First-principles data

- TaSn2Pt2Se10 (P-3m1), neutral F interstitial, 45-atom cell: rev-vdW-DF2 density of states within about 0.4 eV of the Fermi level 0.188 states/eV per atom
- beryllium silver iodide BeAg2I4 (I-42m, no. 121): r²SCAN hole mass (harmonic mean over directions) 0.645 m_e
- Au-Cu-Sn compound Au2Cu2Sn (P4/mbm, no. 127), (100) surface plane, 13.8 Å film: r²SCAN density of states within about 0.2 eV of the Fermi level 0.319 states/eV per atom
- hollandite-type KCr4O8, Fe_Cr center, 25% Fe: r²SCAN density of states within about 0.4 eV of the Fermi level 0.245 states/eV per atom, spin polarisation near the Fermi level 66.76 %
- chromium rhodium arsenide CrRhAs (P-62m, no. 189), (10-10) surface plane, 22.1 Å film: r²SCAN (remark: not the ground state) work function 4.2 eV
- Mo-Ru-Cu-Al compound Mo2Ru4CuAl (R-3m, no. 166): HSE06 calculated band gap 0.0 eV
- Sr-Rh-Sn compound SrRh2Sn2 (I4/mmm, no. 139), (101) surface plane, 4.1 Å film: HSE06 (remark: doubtful) density of states within about 0.2 eV of the Fermi level 0.521 states/eV per atom
- Pt4SeS5Te2 (P1, no. 1): MACE-MPA-0 (machine-learned potential) (remark: doubtful: it includes the strain energy of another functional's geometry) formation energy -0.3 eV/atom
- zirconium palladium silicide ZrPdSi (Pnma, no. 62), Ta_Zr center, 1 in 8: r²SCAN substitution energy 1.3 eV
- Ru-Co compound Ru2Co5, (0001) surface slab, about 14 Å thick ({111} on the underlying cubic axes), with Ir for the outermost Ru: HSE06 calculated band gap 0.0 eV
- La4RhGa3 (Pmm2), neutral La vacancy (next to 5 Ga and 2 Rh), 32-atom cell: mTASK density of states within about 0.4 eV of the Fermi level 0.684 states/eV per atom
- nickel oxide Ni5O8 (R-3m, no. 166), neutral Cu_i center, 26-atom cell: PBEsol (remark: doubtful: the cells may be in different spin or electronic states, so their differences needn't come from the stated change) density of states within about 0.4 eV of the Fermi level 0.449 states/eV per atom, spin polarisation near the Fermi level 10.63 %, largest spin moment on one atom 1.288 μB
- K3H2F(100) surface (Immm, no. 71), 7.7 Å film: r²SCAN ionization potential 3.6 eV
- cesium gold fluoride CsAuF6 (R-3m, no. 166): PBEsol formation energy -1.6 eV/atom
- Co-Pt-Ni compound Co5Pt2Ni (R3m, no. 160), Cu_Co center (site 3 of 5), 20% Cu: v2-sregTM density of states within about 0.4 eV of the Fermi level 0.997 states/eV per atom, spin polarisation near the Fermi level -61.57 %, net spin moment of the cell 8.24 μB, largest spin moment on one atom 1.916 μB
- AlInGa4Te3S3 (Cm, no. 8): HSE12s calculated band gap 2.0 eV
- Rh-Pt-Al compound RhPt2Al4 (R-3m, no. 166), (0001) surface plane, 13.7 Å film: TM (remark: doubtful: it includes the strain energy of another functional's geometry) surface energy 1.7 J/m2
- BaO3 (Aea2), (010) surface, 14.3 Å film: r²SCAN ionization potential 4.7 eV
- Pt-Ni compound Pt3Ni4 (Immm, no. 71), (010) surface plane, 7.1 Å film: r²SCAN work function 5.1 eV
- Cs2KRhCl6 (Fm-3m), (110) surface, 11.2 Å film: HISS+SOC calculated band gap 3.9 eV
- Ta-Ru-Al compound TaRu3Al2 (P4/mmm, no. 123), (110) surface plane, 8.7 Å film: PBEsol work function 4.8 eV
- nickel zirconium germanide Ni2Zr2Ge3 (P21/m, no. 11): PBEsol density of states within about 0.4 eV of the Fermi level 0.487 states/eV per atom
- scandium cobalt telluride Sc6CoTe2 (P-62m, no. 189), neutral Te_Sc center (13-fold site), 27-atom cell, from the pure elements: HSE06 (remark: doubtful: it includes the strain energy of another functional's geometry) formation energy -0.6 eV
- MgYbGa4 (P-6m2): PBEsol (remark: without LO-TO splitting) highest zone-center phonon 220 cm-1
- cobalt ruthenium phosphide CoRuP2 (P21/m, no. 11): PBEsol density of states within about 0.4 eV of the Fermi level 0.484 states/eV per atom
- Ru-Pd-Zn-Ga compound RuPdZnGa (F-43m, no. 216), (110) surface plane, 6.4 Å film: r²SCAN+rVV10 work function 4.9 eV
- Sn2GeS2Se4, Bi_Sn center in a sheet, 25% Bi: PBEsol+D3(BJ) work function 5.9 eV
- SbSeCl (P63mc), Br substituting for Se, 1 in 18: HSE06+D3(BJ) calculated widest gap near the Fermi level 1.373 eV, calculated gap between filled and empty levels 0.000 eV
- cesium magnesium cadmium arsenide CsMg3CdAs3 (Pmm2, no. 25), neutral As_Mg center (site 1 of 3), 32-atom cell: GW (G0W0@r²SCAN) calculated gap between filled and empty levels 0.408 eV
- Mn-Ir compound MnIr4 (I4/m, no. 87), (110) surface plane, 12.7 Å film: r²SCAN (remark: not the ground state) density of states within about 0.2 eV of the Fermi level 0.841 states/eV per atom, spin polarisation near the Fermi level 6.06 %, largest spin moment on one atom 3.708 μB
- Ni3Pb (Pm-3m): r²SCAN (remark: doubtful: the average over energy may be far from the value at the Fermi level itself, and can even change the other way) density of states within about 0.4 eV of the Fermi level 0.825 states/eV per atom
- Mg-Au-Bi compound MgAu5Bi (P4/mmm, no. 123), Ag_Au center (12-fold site), 1 in 20: HSE06 density of states within about 0.4 eV of the Fermi level 0.305 states/eV per atom